Simulation summary

Compound	Space group	Functional	Result
Cs4RbCuSb2	#166	r²SCAN+rVV10 shifted to the HSE06 gap	long-wavelength limit of the optical refractive index n∞ 2.57; electronic part of the relative permittivity (εel) 6.61; refractive index at 589 nm 3.70; Δn(λ → ∞) 0.267; birefringence at 589 nm 1.062; direct-transition absorption onset at α = 1 × 10⁴ cm⁻¹ 1.93 eV
CuV5O12	#5	r²SCAN+U shifted to the HSE06 gap	long-wavelength limit of the optical refractive index n∞ 2.52; electronic part of the relative permittivity (εel) 6.34; refractive index at 589 nm 2.71; Δn(λ → ∞) 0.376; birefringence at 589 nm 0.454; direct-transition absorption onset at α = 1 × 10⁴ cm⁻¹ 1.29 eV
BaV(BF4)F6	#62	r²SCAN shifted to the HSE06 gap	long-wavelength limit of the optical refractive index n∞ 1.53; electronic part of the relative permittivity (εel) 2.33; refractive index at 589 nm 1.55; Δn(λ → ∞) 0.009; birefringence at 589 nm 0.011; Abbe's number 30
Cs2Ag2MgBr6	#166	r²SCAN+rVV10 shifted to the HSE06 gap	long-wavelength limit of the optical refractive index n∞ 1.85; electronic part of the relative permittivity (εel) 3.41; refractive index at 589 nm 1.90; Δn(λ → ∞) 0.078; birefringence at 589 nm 0.099; Abbe's number 20
Ti11O18	P1	r²SCAN+U shifted to the HSE06 gap	long-wavelength limit of the optical refractive index n∞ 2.57; electronic part of the relative permittivity (εel) 6.62; refractive index at 589 nm 2.65; Δn(λ → ∞) 0.171; birefringence at 589 nm 0.438; direct-transition absorption onset at α = 1 × 10⁴ cm⁻¹ 1.57 eV
Y6PtI10	#2	r²SCAN+rVV10 shifted to the HSE06 gap	long-wavelength limit of the optical refractive index n∞ 2.65; electronic part of the relative permittivity (εel) 7.04; refractive index at 589 nm 2.21; Δn(λ → ∞) 0.131; birefringence at 589 nm 0.209; direct-transition absorption onset at α = 1 × 10⁴ cm⁻¹ 1.23 eV
cesium metavanadate (CsVO3)	#57	r²SCAN shifted to the HSE06 gap	long-wavelength limit of the optical refractive index n∞ 1.83; electronic part of the relative permittivity (εel) 3.36; refractive index at 589 nm 1.87; Δn(λ → ∞) 0.128; birefringence at 589 nm 0.132; Abbe's number 28
weberite-type Ag2MgCrF7	Imma	r²SCAN+U shifted to the HSE06 gap	long-wavelength limit of the optical refractive index n∞ 1.59; electronic part of the relative permittivity (εel) 2.52; refractive index at 589 nm 1.60; Δn(λ → ∞) 0.007; birefringence at 589 nm 0.009; Abbe's number 51
C2H3Cl3GaN	#62	r²SCAN+rVV10 shifted to the HSE06 gap	long-wavelength limit of the optical refractive index n∞ 1.62; electronic part of the relative permittivity (εel) 2.63; refractive index at 589 nm 1.64; Δn(λ → ∞) 0.054; birefringence at 589 nm 0.057; Abbe's number 46
CaIrF6	C2/m	r²SCAN shifted to the HSE06 gap	long-wavelength limit of the optical refractive index n∞ 1.52; electronic part of the relative permittivity (εel) 2.32; refractive index at 589 nm 1.56; Δn(λ → ∞) 0.040; birefringence at 589 nm 0.073; direct-transition absorption onset at α = 1 × 10⁴ cm⁻¹ 2.23 eV
RbNa2B6O10Cl	#19	r²SCAN shifted to the HSE06 gap	long-wavelength limit of the optical refractive index n∞ 1.54; electronic part of the relative permittivity (εel) 2.36; refractive index at 589 nm 1.55; Δn(λ → ∞) 0.015; birefringence at 589 nm 0.015; Abbe's number 72
BaCeBS4	#11	r²SCAN shifted to the HSE06 gap	long-wavelength limit of the optical refractive index n∞ 2.18; electronic part of the relative permittivity (εel) 4.76; refractive index at 589 nm 2.24; Δn(λ → ∞) 0.045; birefringence at 589 nm 0.049; Abbe's number 28